DFT results

1. Ag1 Ge1 Hf1 [I4/mmm, no. 139]: PET-MAD-S 1.6 (machine-learned potential) elastic stiffness c44 41.16 GPa, Poisson's ratio (Voigt–Reuss–Hill average) 0.310, vL (polycrystal) 4.281 km/s, transverse elastic wave velocity in the polycrystal 2.246 km/s, Debye temperature (elastic) 285.7 K